DFT results

Al3BN3Sb (space group P3m1, #156) / PBEsol (remark: without LO-TO splitting) / highest optical phonon frequency at Γ: 840 cm-1
B2 rhodium aluminide / TM / cell volume per atom: 13.2 Å³/atom
Cs3KAu2AsP (space group Pm, #6) / r2SCAN / formation energy: -0.59 eV per atom
Hf3VN4 (space group P-6m2, #187) / HSE06 / theoretical electronic band gap: 0.00 eV
Hf3SeS4Te (space group P1, #1) / LDA (remark: doubtful: it includes the strain energy of another functional's geometry) / formation energy: -1.47 eV per atom
Mg7Se2Te5 (space group R3m, #160), [11-20], [0001] shear strain component = +1.8% / PBEsol / energy relative to the unstrained structure: 0.330 meV atom⁻¹ / shear stress: 0.189 GPa
orthorhombic platinum silicide (space group Pnma, #62), +1.5% equibiaxial strain in (100) / HSE06 (remark: without LO-TO splitting) / highest optical phonon frequency at Γ: 410 cm-1
SiGe9 (space group I-4m2, #119), +1.6% strain along the [110] axis, no transverse cell relaxation / r2SCAN / energy relative to the unstrained structure: 2.324 meV atom⁻¹ / uniaxial normal stress (compression negative): 2.050 GPa
CuAg3Si2Se6 (space group P1, #1), external pressure of 1 GPa / PBEsol (remark: without LO-TO splitting) / highest optical phonon frequency at Γ: 448 cm-1
CsNaMoCl6 (space group P312, #149), -1.2% equibiaxial strain in (0001) / r2SCAN+rVV10 / max. atomic spin moment ms: 1.520 μ_B
CsRbS (space group R-3m, #166) / PET-OMAD-S (machine-learned potential) / elastic stiffness coefficient c44: 7.80 GPa / Poisson's ratio (Voigt–Reuss–Hill average): 0.333 / longitudinal sound velocity vl (polycrystalline): 2.621 km/s / polycrystalline shear wave velocity: 1.313 km/s / Debye temperature from elastic constants: 127.9 K
MgAl2SnO6 (space group R3, #146), +1.5% (0001) biaxial strain, out-of-plane dimension fixed / HSE06+BSE / refractive index at 589 nm including excitonic effects: 1.926
Cu2ZnSiS4 (space group Pc), +2.4% biaxial strain in the (100) plane / DD-r2SCANH / theoretical electronic band gap: 3.09 eV [observed: unstrained Cu2ZnSiS4 (orthorhombic, wurtzite-derived, Pmn21): band gap = 3.25 eV]
LuZr2N3 (space group P-3m1, #164) / r2SCAN / elastic stiffness coefficient c33: 438.4 GPa / elastic stiffness coefficient c44: 179.2 GPa / Poisson's ratio (Voigt–Reuss–Hill average): 0.219 / longitudinal sound velocity vl (polycrystalline): 7.138 km/s / polycrystalline shear wave velocity: 4.281 km/s / Debye temperature from elastic constants: 609.5 K
K2ZnSe2 (space group Ibam, #72) / PET-OMAD-S (machine-learned potential) / cell volume per atom: 28.7 Å³/atom
Sr3S2Se (space group P-3m1, #164) / LDA / hole eff. mass (directional harmonic avg.): 0.470 m₀
BiScS3 (space group P2_1/m, #11), in the BiInS3 lattice / mTASK / theoretical minimum direct band gap: 2.777 eV
TiSi3C4 (space group R3m), at 16 GPa / PBEsol (remark: without LO-TO splitting) / highest optical phonon frequency at Γ: 925 cm-1
HfMoGe (space group Pnma, #62), +1% (010) biaxial strain, out-of-plane dimension fixed / PBEsol (remark: without LO-TO splitting) / highest optical phonon frequency at Γ: 300 cm-1
Lu2InSn3O6 (space group C2/m, #12) / PBEsol / bulk modulus B: 114 GPa
Na3La3S3Te2Se (space group Cm) / HSE06 / formation energy: -1.86 eV per atom
cadmium sulphide (space group P6_3mc, #186), external pressure of 10 GPa / r2SCAN+D3(BJ) / theoretical minimum direct band gap: 1.829 eV [observed: CdS (sphalerite, F-43m) at ambient pressure: band gap = 2.42 eV (298 K)]
In5Br3I2 (space group C2/m, #12) / HSE06 / theoretical electronic band gap: 1.60 eV
Cs2AcLaS3O (space group Pm) / MACE-MPA-0+D3(BJ) (machine-learned potential) (remark: without LO-TO splitting) / highest optical phonon frequency at Γ: 344 cm-1
Mo3N (space group P6322), on the lattice of Ti3N / MACE-MPA-0 (machine-learned potential) / lowest zone-centre optic mode frequency (negative when imaginary): 72.54 cm-1
Na2MgCdAs2 (space group P-4m2, #115) / PBEsol+D3(BJ) / hole eff. mass (directional harmonic avg.): 0.127 m₀
Sc2Pd2Zn (space group C2/m, #12) / SOGGA / density of states within about 0.4 eV of the Fermi energy: 0.684 states/eV per atom
Ti2VGe6 (space group C222) / r2SCAN+SOC / formation energy: -0.30 eV per atom
GaAl3N2As2 (space group Cmm2) / HSE06 / density of states within about 0.2 eV of the Fermi energy: 0.082 states/eV per atom
TiZr2N (space group Immm, #71) / HSE06 / theoretical electronic band gap: 0.00 eV
LuY2Cu (space group P4/mmm, #123), in the LaY2Cu lattice / PBEsol+SOC / density of states within about 0.2 eV of the Fermi energy: 1.551 states/eV per atom / average band velocity magnitude at EF: 2.152 10⁵ m/s
Ga3AlO6 (space group R-3, #148) / HSE06 / cell volume per atom: 9.6 Å³/atom